DFT results

clean Ir(111) surface, band of the antisymmetric C-H stretch of CH2 bonded to C and Ir (one mode per cell) at the reacting site after the step Pt(MeCp)Me3 → C9H15Pt* + H* (Pt(MeCp)Me3 dissociates at a C-H bond of the ring's methyl), supercell cross-section 1.0 nm² by r²SCAN+rVV10 (remark: such values missed their lab check in r2SCAN+rVV10; the product may have lower forms) => ν̃_harm 3135 1/cm, anharmonic wavenumber estimated from a Morse potential 3003 1/cm, harmonic wavenumber ν̃ of the deuterated analogue (D instead of H) 2330 1/cm